Simulation summary

Q: What does PBEsol give for a two-dimensional crystal of Hf2Pt2Se7S (remark: doubtful)?
A: The electron affinity is 4.7 eV.